Calculated properties

## orthorhombic PbClBr (110) surface (Pnma), 3.9 Å film
HSE06 results
mean nearest-neighbor separation: 2.691 Å
vertical distance between the film's topmost and bottommost nuclei: 3.546 Å
closest atom–atom distance: 2.611 Å

## tetragonal Al2ScLa (110) surface (P4/mmm), 7.5 Å film
r2SCAN results
density of electronic states g(E) within roughly 0.2 eV on either side of the Fermi level: 1.002 states/eV per atom

## B2 AlSc
rSCAN results
density of electronic states g(E) within roughly 0.4 eV on either side of the Fermi level: 0.466 states/eV per atom

## monoclinic InB4P5 (Cm), neutral missing phosphorus atom (next to 3 B), 30-atom cell, from the pure elements
SG4 results
remark: doubtful: it includes the strain energy of another functional's geometry
formation energy: 1.78 eV

## orthorhombic Sn2CdPbTe4 (Pmmm)
r2SCAN results
compression modulus: 46 GPa

## hexagonal AgSrSi (P63/mmc), germanium-on-silicon substitution, 1 in 8
r2SCAN results
lattice parameter a: 4.346 Å
c: 9.305 Å
mean dopant–neighbour distance over the 3 closest atoms: 2.566 Å
relative change in mean atomic volume: 0.407 %

## cubic Ga2Ti3N (P4132), sulfur-on-nitrogen substitution, 1 in 4
r²SCAN+SOC results
density of electronic states g(E) within roughly 0.4 eV on either side of the Fermi level: 0.597 states/eV per atom

## monoclinic strontium dialuminate (C2/c), sodium-on-aluminum substitution (site 1 of 2), 1 in 8
r²SCAN+rVV10 results
substitutional energy: 8.45 eV